Calculated properties

When the Rh vacancy on fcc Rh(100) (ideal cut) is calculated with RPBE (remark: the same calculation in r2SCAN missed its lab check on pure metals' adatoms), the energy barrier to migration is 0.99 eV and the activation energy of diffusion, formation plus migration is 1.55 eV.
We ran PBEsol on Na migration by the interstitial mechanism in monoclinic HfO2 in P21/c (path: the lowest for long-range travel within one plane, charge +1) (remark: not checked against measurements) and found that its E_mig is 2.55 eV.
When the W vacancy on bcc W(111) (in a larger cell of 135 sites, ideal cut) is calculated with PBEsol (remark: the same calculation in r2SCAN missed its lab check on pure metals' adatoms; this ideal face wouldn't be stable in equilibrium), the energy barrier to migration is 2.02 eV.
When Ti migration by the interstitial mechanism in W2C in P-31m is calculated with PBEsol on r²SCAN geometries (remark: not checked against measurements), the 3D migration barrier is 1.44 eV and the E_sol of Ti at the highest saddle point (μ_Ti = E_bulk) is 5.55 eV.
We ran optB86b-vdW on r²SCAN geometries on W diffusion via vacancies in Ta2N in P-31m, no. 162 (substitutional on the Ta site, paired with V_Ta) (remark: not checked against measurements; activation energies built on it missed their lab check) and found that its E_m in the (001) plane is 3.65 eV, its upper bound on the 3D migration barrier is 4.14 eV and its highest saddle-point energy for solute jumps, relative to the most stable solute–vacancy pair is 3.65 eV.
When diffusion of the Si vacancy along the (101) twin boundary in MnP-type NiSi is calculated with RPBE (remark: not checked against measurements), the migration energy barrier in the [010] direction is 0.75 eV, the migration energy barrier in the [-101] direction is 0.69 eV, the lowest-direction migration energy relative to bulk is -0.19 eV and the migration barrier in the easiest direction minus the bulk's, plus the segregation energy is -0.11 eV.
We ran RPBE on interstitial Si in Rh2Si in Pnma (remark: the same calculation in r2SCAN missed its lab check on diffusion in compounds) and found that its migration energy along a is 0.69 eV, its total activation enthalpy of diffusion along [100], ΔH_f + ΔH_m, at stoichiometry and 300 °C is 4.34 eV, its diffusion barrier along [100] with the lowest metastable state along the pathway as the energy zero is 0.46 eV, its E_m along b is 0.36 eV, its total diffusion barrier along the b axis including defect formation, at stoichiometry and 300 °C is 4.01 eV and its migration barrier along c is 0.96 eV.
When migration of the Ti vacancy in TiB2 in P6/mmm, no. 191 (native-atom diffusion, not impurity diffusion) is calculated with optB86b-vdW on r²SCAN geometries (remark: not checked against measurements; activation energies built on it missed their lab check), the E_m in the (001) plane is 5.98 eV and the upper bound on the 3D migration barrier is 8.54 eV.
We ran PBEsol on the Al vacancy on Al/Y-terminated C15 Al2Y(110) (bulk-truncated surface, most stable termination) (remark: the same calculation in r2SCAN missed its lab check on pure metals' adatoms; its lowest form is Y vacancy plus Y on Al's site; a lower path may exist; this ideal face wouldn't be stable in equilibrium) and found that its E_m⊥, migration barrier perpendicular to the [-110] direction is 3.74 eV, its ΔE_f + ΔE_m for diffusive transport perpendicular to [-110], stoichiometric crystal at 300 °C is 4.41 eV and its saddle-point energy for migration across [-110] relative to the path's lowest metastable state is 3.55 eV.
When Ag migration by the interstitial mechanism in hexagonal La2O3 in P-3m1 (path: the lowest for long-range travel within one plane, charge +1) is calculated with r²SCAN (remark: not checked against measurements), the E_mig is 0.85 eV, the pressure derivative of the migration barrier, dE_m/dP is 16.6 Å3, the ∂E_m/∂ε_biax in the (001) plane, tensile strain positive is 82 meV/%, the smallest signed change in migration barrier per unit tensile strain over all orientations, uniaxial stress along [100] is -22 meV/% and the highest change in migration barrier per unit tensile strain over all orientations, uniaxial stress along [100] is 92 meV/%.
We ran PBEsol on Sn migration by the interstitial mechanism in Si2N2O in Cmc21 (path: the lowest for long-range travel along one line, charge +2) (remark: not checked against measurements) and found that its E_mig is 0.92 eV, its pressure derivative of the migration barrier, dE_m/dP is 1.8 Å3, its ∂E_m/∂ε_biax in the (001) plane, tensile strain positive is -25 meV/% and its strain derivative of the migration barrier for uniaxial stress along [100] (tensile strain positive) is 21 meV/%.
When Al–vacancy pair on the Pt sublattice in PtAl in P2_13, no. 198 is calculated with RPBE (remark: the same calculation in r2SCAN missed its lab check on diffusion in compounds), the E_mig is 2.20 eV and the activation enthalpy of diffusion, ΔH_f + ΔH_m, at stoichiometry and 300 °C is 5.68 eV.
When Li diffusion via vacancies in Ti2N in P4_2/mnm, no. 136 (substitutional on the Ti site, paired with V_Ti) is calculated with r²SCAN (remark: not checked against measurements; activation energies built on it missed their lab check), the 3D migration barrier is 2.34 eV and the highest saddle-point energy for solute jumps, relative to the most stable solute–vacancy pair is 1.00 eV.
We ran RPBE on V_Si on the Si-terminated (011) surface of MnP-type IrSi (bulk-truncated surface, most stable termination) (remark: the same calculation in r2SCAN missed its lab check on pure metals' adatoms; the perfect crystal would probably distort at 0 K; a lower path may exist; the crystal distorts easily, so it may depend on the cell) and found that its activation energy for migration along [100] is 2.38 eV.
When Cl migration by the vacancy mechanism in α-Al2O3 in R-3c (path: the lowest for long-range travel within one plane, on O's site, paired with a vacancy of O, charge +1) is calculated with HSE06 (remark: not checked against measurements), the E_mig is 4.97 eV.
When diffusion of the Ir self-interstitial in bulk CsCl-type IrAl is calculated with r²SCAN (remark: not checked against measurements), the E_mig is 0.65 eV.